Calculated properties

compound; symmetry; functional; remark; magnetization M [Bohr magnetons per atom]
U2AsN2; P-3m1; PBEsol+SOC; doubtful; 0.39